Simulation summary

- initially bare GaN(10-10), after adsorbing 12.2 Cl per nm², 0.99 nm² cell: r2SCAN+rVV10 (remark: a rebuilt layer, which a real surface needn't reach; from a provisional projection) mean ICOHP for Cl-Ga pairs where the added Cl binds to 2 Ga -4.76 eV, mean ICOBI per Cl–Ga bond, added Cl with 2 Ga neighbors 0.58